At the r2SCAN level, CsCl-type TiZn(211) surface shows a γ_surf of 2.11 J m⁻².